| Formula | Symmetry | Method | Theoretical widest band gap in the vicinity of the Fermi level [eV] | Theoretical electronic gap between occupied and empty levels [eV] |
|---|---|---|---|---|
| PbC2N2S2 | C2/c, monoclinic | DD-RSH-CAM | 4.132 | 4.132 |